| Crystal | Space group | Case | Functional | Remark | Result |
|---|---|---|---|---|---|
| HfSiO4 | I41/amd | Zr on Si's site, in the growth that favours it most | r²SCAN with HSE06 band edges | - | defect formation energy at the valence band maximum (q = +4) 1.40 eV; defect formation energy at the valence band maximum (q = +3) 1.00 eV; defect formation energy at the valence band maximum (q = 0) 2.98 eV; defect formation energy at the valence band maximum (q = -1) 9.56 eV; defect formation energy at the valence band maximum (q = -2) 15.95 eV; defect formation energy at the valence band maximum (q = -3) 22.88 eV |
| strontium orthogermanate | P21/c, No. 14 | Ge_{i} center, defect formation energy minimized over growth conditions | r²SCAN with HSE06 band edges | further charges may be stable | defect formation energy at the valence band maximum (q = +4) -7.00 eV; defect formation energy at the valence band maximum (q = +3) -4.11 eV; defect formation energy at the valence band maximum (q = +2) -2.16 eV; defect formation energy at the valence band maximum (q = +1) 1.79 eV; defect formation energy at the valence band maximum (q = 0) 4.54 eV; defect formation energy at the valence band maximum (q = -1) 9.06 eV |
| CdGa4As4Se | R3m, No. 160 | V_{Se} center, defect formation energy minimized over growth conditions | r²SCAN with HSE06 band edges | - | defect formation energy at the valence band maximum (q = +2) 0.77 eV; defect formation energy at the valence band maximum (q = 0) 0.71 eV; defect formation energy at the valence band maximum (q = -1) 1.67 eV; defect formation energy at the valence band maximum (q = -2) 2.89 eV |
| alpha-cadmium diphosphide | - | C_{P} center, Wyck. 4a, frac. coords. 0.01 0.73 0.15, most defect-favoring growth limit | r²SCAN with HSE06 band edges | - | defect formation energy at the valence band maximum (q = +1) 2.16 eV; defect formation energy at the valence band maximum (q = 0) 2.63 eV; defect formation energy at the valence band maximum (q = -1) 3.20 eV |